Crystal	Case	Method	Remark	Result
elementary step Si₃H₈(ads) → SiH₃SiH₂SiH₂(ads) + H(ads) on CH₂CHCH₂-precovered (2.9 nm⁻²) δ-Ni₂Si(100) with Ni termination, indexed in the b < a < c setting	1.05 nm² cell	harmonic transition-state theory on RPBE//rev-vdW-DF2	the layer rearranges into a higher form than its reference, and a lower one may exist	log₁₀ of the reaction probability per gas-surface collision at 300 °C, without blocking by the layer -7.4
V_O near the Al₂O₃/4H-SiC(0001) interface	0.5 Å into the amorphous Al2O3 from interface 2, the C face, (000-1), of 4H-SiC against Al2O3, total charge +1, reaction: H in the O vacancy → the vacancy + H on a nearby anion	r2SCAN + harmonic transition-state theory	one path at one site in one model; the products have a lower arrangement; only H's modes are counted; no tunnelling; not checked against measurements	kH/kD for the reverse reaction at 125 °C 4.4; kH/kD for the reverse reaction at 400 °C 2.5